{"compound": "WGe₂", "space_group": "P6₂22", "method": "DFT-r2SCAN", "bulk modulus B [GPa]": 189}